Computed values

Fe2PdPtNi4 (Pmm2) (1 + 1 superlattice) was studied in LAK, where its average DOS within approximately ±0.4 eV of the Fermi level equals 0.552 states/eV per atom, its spin polarization near E_F equals -58.87 % and its maximum atom-resolved spin moment equals 3.384 Bohr magnetons. NiPdAgSn (P4/nmm, no. 129) (periodic 1/1 multilayer) was studied in PBE, where its average DOS within approximately ±0.4 eV of the Fermi level equals 0.473 states/eV per atom. CaLaPbSn5 (Pmm2, no. 25) (periodic 3/3 multilayer) was studied in PBE, where its average DOS within approximately ±0.4 eV of the Fermi level equals 0.518 states/eV per atom. Within SCAN, Ni4SiGe3 (Pm, no. 6) is found to have an average DOS within approximately ±0.4 eV of the Fermi level of 0.292 states/eV per atom. TiTaSi4 (F222, no. 22) was studied in r2SCAN, where its average DOS within approximately ±0.4 eV of the Fermi level equals 0.261 states/eV per atom. Ca3Pb (Pm-3m, no. 221) was studied in r2SCAN (remark: doubtful), where its average DOS within approximately ±0.4 eV of the Fermi level equals 0.240 states/eV per atom. Within LDA, PtTeSe (P3m1, no. 156) is found to have an average DOS within approximately ±0.4 eV of the Fermi level of 0.330 states/eV per atom. Within PBEsol, HfZrCN (P-6m2, no. 187) (periodic 4/4 multilayer) is found to have an average DOS within approximately ±0.4 eV of the Fermi level of 0.245 states/eV per atom. Within PBEsol, Ta3Nb3As2P4 (Imm2, no. 44) (periodic 1/1 multilayer) is found to have an average DOS within approximately ±0.4 eV of the Fermi level of 0.240 states/eV per atom. Within rSCAN, elemental rhodium is found to have an average DOS within approximately ±0.4 eV of the Fermi level of 1.293 states/eV per atom. Within TPSS, HfNbSi2C4 (P3m1) (1 + 1 superlattice) is found to have an average DOS within approximately ±0.4 eV of the Fermi level of 0.299 states/eV per atom. HfZrTi2N2 (P21) (2 + 2 superlattice) was studied in PBEsol, where its average DOS within approximately ±0.4 eV of the Fermi level equals 0.525 states/eV per atom. Within r2SCAN, CoB (Cmcm) is found to have an average DOS within approximately ±0.4 eV of the Fermi level of 0.413 states/eV per atom. ZrMoN2 (P-6m2) was studied in WC, where its average DOS within approximately ±0.4 eV of the Fermi level equals 0.293 states/eV per atom. WHfO4 (Cmmm, no. 65) was studied in PBEsol, where its average DOS within approximately ±0.4 eV of the Fermi level equals 0.638 states/eV per atom. Rh2SiGe (Pmc2_1, no. 26) (periodic 1/1 multilayer) was studied in SCAN, where its average DOS within approximately ±0.4 eV of the Fermi level equals 0.351 states/eV per atom.